Compound; Space group; Functional; Hole mass (harmonic mean over directions) [m_e]; Shear modulus (Hill average) [GPa]; Young's modulus (Hill average) [GPa]; Elastic constant C11 [GPa]; Elastic constant C12 [GPa]
K2AuF; R-3m, #166; vdW-DF2; 2.078; 9.00; 23.62; 27.55; 14.88